[r2SCAN with spin–orbit coupling] Zr2N2Se [P63/mmc], electrons (remark: The undoped crystal's own electrons and holes change the coefficient by 10 μV/K or more up to 10¹⁹ per cm³ at 900 K, and the second set's often at heavier doping and lower temperature too. Those values hang on the gap, and on giving electrons and holes the same relaxation time. r2SCAN usually makes a gap too narrow. HSE06 gives these bands a gap of 1.13 eV): maximum S²σ/τ at 300 K = 6.0 ×10¹⁰ W/(m K² s), maximum S²σ/τ at 600 K = 16 ×10¹⁰ W/(m K² s), maximum S²σ/τ at 900 K = 29 ×10¹⁰ W/(m K² s)